We ran PET-MAD-S 1.6+D3(BJ) (machine-learned potential) on full-Heusler BiAuSr2 and found that its enthalpy of formation is -1.0 eV/atom.

We ran GGA-PBEsol on FeIr4ZnGa2 [P4/mmm] and found that its mean density of states in a window of roughly ±0.4 eV centred on EF is 0.426 states/eV per atom, its spin polarization near the Fermi level is -27.38 %, its maximum local spin moment is 3.122 Bohr magnetons, its local orbital moment on the most magnetic species is 0.068 Bohr magnetons, its Voigt–Reuss–Hill shear modulus is 101.5 GPa and its Young's modulus (Voigt–Reuss–Hill average) is 268.4 GPa.